DFT results

Ti5C2N3 [R-3m], neutral O interstitial, 40-atom cell by revTPSS => density of states N(E) averaged over approximately EF ± 0.4 eV 0.316 states/eV per atom
Co1 Cu1 Ni1 Rh1 [Pmm2] by PBEsol => magnetic moment 0.82 μB per atom
Cr2 Ge1 Si1 Te6 [R3], isolated sheet, 4-layer stack by vdW-DF2 => highest spin moment of any atom 3.297 μ_B
(0001)-oriented Al2 S3 surface [R-3c], 8.2 Å thick film by r2SCAN => IP 7.37 eV
C1 Hf2 N3 Zr2 [P-3m1] by MACE-MPA-0 (machine-learned potential) (remark: without LO-TO splitting) => highest optical phonon frequency at Γ 614 cm⁻¹
ordered Ge0.75Si0.25 [P-1], Si_{Ge}^0 defect (site 1 of 3), Ge-rich case, periodic cell with 32 atoms by r2SCAN+D3(BJ) (remark: doubtful: it includes the strain energy of another functional's geometry) => E_form -0.06 eV
CsLiH4SO5 [Cm], neutral H vacancy (site 2 of 3), 24-atom cell, from the pure elements by PBE => E_form 2.70 eV
(11-20)-oriented ordered ZnS0.75Se0.25 surface [P3m1], 3.8 Å thick film by HSE06 => theoretical VBM–CBM gap 4.17 eV
ThCr2Si2-type BaPd2As2 [I4/mmm], (100) surface, 8.9 Å film by PBE (remark: doubtful: it includes the strain energy of another functional's geometry) => surface energy σ 0.59 J m-2
Hf2ZrTiCu4Si8 [I4mm] by PBE (remark: doubtful) => density of states N(E) averaged over approximately EF ± 0.4 eV 0.362 states/eV per atom
ordered Hf0.5Ti0.5Cl4 [P2], Se_{Cl} defect (site 4 of 4), 1 out of 24 by SevenNet-l3i5+D3(BJ) (machine-learned potential) => ΔE_sub 2.16 eV
Al2 In1 Sb3 [I-4m2], H_{i}^0 defect, 30-atom supercell, elemental reference states by PBEsol => E_form 1.41 eV